Calculated properties

Compound  Case  Functional  Remark  Solute segregation energy, referenced to a substitutional site in bulk Ru (negative values favour segregation) [eV]
Ti at the (10-11)[1-210] symmetric tilt grain boundary in hcp Ru  substituting for Ru 1.9 Å from the boundary plane, one solute atom per 0.66 nm²  r2SCAN meta-GGA  this method missed its lab check  -0.05